Simulation summary

formula, case, functional, remark, min. Ti-N bond distance [angstrom], maximum Ti–N bond length [angstrom], substrate–adsorbate bond distance d(Ti–O) [angstrom]
bare TiN (100) substrate, "surface Ti atom (bonded to 5 N, and to O of the adsorbate; 0.5 Å above the adsorbate-free surface's top heavy atom) beside adsorbed atomic O, surface coverage 0.86 nm⁻²", r2SCAN+rVV10, a bond of the surface opens, 2.19, 2.64, 1.64